Calculated properties

Compound, Symmetry, Functional, Remark, Result
orthorhombic ScTaCo2Sb2, No. 31, r2SCAN meta-GGA, signs depend on the cell's orientation, piezoelectric coefficient d15 6.9 pC/N; piezoelectric coefficient d24 -4.5 pC/N; piezoelectric coefficient d31 3.1 pC/N; piezoelectric coefficient d32 -2.8 pC/N; piezoelectric coefficient d33 0.2 pC/N
monoclinic GeSiON2, No. 4, r2SCAN meta-GGA, signs depend on the cell's orientation, piezoelectric coefficient d14 1.7 pC/N; piezoelectric coefficient d16 -3.5 pC/N; piezoelectric coefficient d21 -0.9 pC/N; piezoelectric coefficient d22 1.3 pC/N; piezoelectric coefficient d23 0.1 pC/N; piezoelectric coefficient d25 0.9 pC/N
monoclinic BaAg2GeSe2S2, No. 5, r²SCAN+rVV10 and r²SCAN, signs depend on the cell's orientation, piezoelectric coefficient d34 -6.2 pC/N; piezoelectric coefficient d36 -8.7 pC/N
triclinic BaAg2SnSe3S, No. 1, r²SCAN+rVV10 and r²SCAN, signs depend on the cell's orientation, piezoelectric coefficient d31 1.9 pC/N; piezoelectric coefficient d32 -2.4 pC/N; piezoelectric coefficient d33 1.8 pC/N; piezoelectric coefficient d34 -5.5 pC/N; piezoelectric coefficient d35 0.1 pC/N; piezoelectric coefficient d36 -0.8 pC/N
BaCu2(TeO3)2Cl2, P21, r²SCAN and HSE06, signs depend on the cell's orientation, piezoelectric coefficient d14 -0.3 pC/N; piezoelectric coefficient d16 4.8 pC/N; piezoelectric coefficient d21 1.1 pC/N; piezoelectric coefficient d22 0.4 pC/N; piezoelectric coefficient d23 0.5 pC/N; piezoelectric coefficient d25 0.5 pC/N
trigonal GaSiPS, No. 156, r²SCAN+rVV10 and r²SCAN, signs depend on the cell's orientation, piezoelectric coefficient d15 4.7 pC/N; piezoelectric coefficient d22 -0.3 pC/N; piezoelectric coefficient d31 0.1 pC/N; piezoelectric coefficient d33 0.2 pC/N
triclinic Ni2FeGeO6, No. 1, r²SCAN+U and HSE06, signs depend on the cell's orientation, piezoelectric coefficient d21 3.0 pC/N; piezoelectric coefficient d22 -4.0 pC/N; piezoelectric coefficient d23 -0.2 pC/N; piezoelectric coefficient d24 6.9 pC/N; piezoelectric coefficient d25 -1.4 pC/N; piezoelectric coefficient d26 0.0 pC/N
monoclinic Se2S, No. 4, r²SCAN+rVV10 and r²SCAN, signs depend on the cell's orientation, piezoelectric coefficient d14 8.6 pC/N; piezoelectric coefficient d16 11.1 pC/N; piezoelectric coefficient d21 0.3 pC/N; piezoelectric coefficient d22 5.8 pC/N; piezoelectric coefficient d23 -0.4 pC/N; piezoelectric coefficient d25 9.0 pC/N
BiGa2Al(BO3)4, C2, r2SCAN meta-GGA, signs depend on the cell's orientation, piezoelectric coefficient d34 -7.2 pC/N; piezoelectric coefficient d36 0.4 pC/N
La3AlCrS7, P21, r²SCAN and PBEsol+U, signs depend on the cell's orientation, piezoelectric coefficient d14 3.2 pC/N; piezoelectric coefficient d16 2.7 pC/N; piezoelectric coefficient d21 12.9 pC/N; piezoelectric coefficient d22 -29.6 pC/N; piezoelectric coefficient d23 11.7 pC/N; piezoelectric coefficient d25 -0.9 pC/N
tetragonal Mg2ZnMoN4, No. 121, r2SCAN meta-GGA, signs depend on the cell's orientation, piezoelectric coefficient d14 -4.8 pC/N; piezoelectric coefficient d36 -3.9 pC/N
tetragonal BaSrAg2Te2F2, No. 99, r2SCAN meta-GGA, signs depend on the cell's orientation, piezoelectric coefficient d15 -4.4 pC/N; piezoelectric coefficient d31 -2.4 pC/N; piezoelectric coefficient d33 4.5 pC/N